Formula & Functional & Theoretical maximum bandgap in the neighbourhood of the Fermi energy [eV] & Theoretical energy of the lowest unoccupied state relative to the highest occupied state [eV] \\
\hline
antifluorite sodium selenide & BLYP & 2.121 & 2.121 \\